When CuSi (Immm) is calculated with DFT (r2SCAN), the average DOS within approximately ±0.2 eV of the Fermi level is 0.242 states/eV per atom and the avg. Fermi velocity vF is 8.613 10⁵ m/s.